compound  space group  case  method  remark  result
(001) Mn2Ge surface  #139  6.1 Å film  DFT-PBEsol  -  work function 4.33 eV
(010) In3AlN2As2 surface  #8  3.6 Å film  DFT-PBEsol  -  ionization potential 5.33 eV
(10-10) RhZn2Al6 surface  #189  12.3 Å film  DFT-HSE06  doubtful: it includes the strain energy of another functional's geometry  surface energy 0.87 J/m²
LaIrO5  #15  -  SevenNet-l3i5 (machine-learned potential)  -  shear modulus (Hill average) 37.20 GPa; Young's modulus (Hill average) 100.5 GPa; Poisson's ratio (Hill average) 0.351